crystal & system & method & remark & result \\
\hline
amorphous HfO2 with 6.7 OH per nm² & diethylzinc adsorbed on a full inhibitor layer of butanethiol (bound by BuSH + OH* → C4H9S* + H2O; 3.3 per nm²), 1.19 nm² cell & transition-state theory on ωB97M-V//r²SCAN+rVV10 & not checked against measurements; one patch of a glass that a learned potential made; with estimated vibrations & k$_B$ T² d ln k$_{des}$/dT for molecular desorption at 250 °C 0.77 eV; 150 °C rate constant for desorption as the intact molecule, as log10(k/s⁻¹) 9.2; 250 °C rate constant for desorption as the intact molecule, as log10(k/s⁻¹) 10.9; 350 °C rate constant for desorption as the intact molecule, as log10(k/s⁻¹) 12.1 \\
bare Ru(10$\bar{1}$0) slab & MoCl5 adsorbed on a full inhibitor layer of (dimethylamino)trimethylsilane (bound by SiMe3(NMe2) → SiC5H14N* + ½ H2; 2.2 per nm²), simulation cell cross-section 0.92 nm² & transition-state theory on optB88-vdW//r²SCAN+rVV10 & not checked against measurements; its electronic state is in doubt; r2SCAN+rVV10's magnetism here may be an artefact; with estimated vibrations & k$_B$ T² d ln k$_{des}$/dT for molecular desorption at 400 °C 4.95 eV; 250 °C rate constant for desorption as the intact molecule, as log10(k/s⁻¹) -28.6; 400 °C rate constant for desorption as the intact molecule, as log10(k/s⁻¹) -18.0; 550 °C rate constant for desorption as the intact molecule, as log10(k/s⁻¹) -11.2 \\
amorphous SiO$_2$ with 4.1×10¹⁴ OH/cm² & trihydrido(trimethylamine)aluminium adsorbed, simulation cell cross-section 1.45 nm² & transition-state theory on HSE06-D3(BJ)//r²SCAN+rVV10 & not checked against measurements; one patch of a glass that a learned potential made; the slab has a lower form & k$_B$ T² d ln k$_{des}$/dT for molecular desorption at 250 °C 1.16 eV; 150 °C rate constant for desorption as the intact molecule, as log10(k/s⁻¹) 3.0; 250 °C rate constant for desorption as the intact molecule, as log10(k/s⁻¹) 5.7; 350 °C rate constant for desorption as the intact molecule, as log10(k/s⁻¹) 7.4; 450 °C rate constant for desorption as the intact molecule, as log10(k/s⁻¹) 8.7 \\
bare W(110) & bis(cyclopentadienyl)dihydridomolybdenum adsorbed on a full inhibitor layer of aniline (bound by aniline → C6H6N* + ½ H2; 2.7 per nm²), 1.48 nm² cell & transition-state theory on rev-vdW-DF2//r²SCAN+rVV10 & not checked against measurements; with estimated vibrations & k$_B$ T² d ln k$_{des}$/dT for molecular desorption at 250 °C 0.68 eV; 150 °C rate constant for desorption as the intact molecule, as log10(k/s⁻¹) 8.9; 250 °C rate constant for desorption as the intact molecule, as log10(k/s⁻¹) 10.5; 350 °C rate constant for desorption as the intact molecule, as log10(k/s⁻¹) 11.5 \\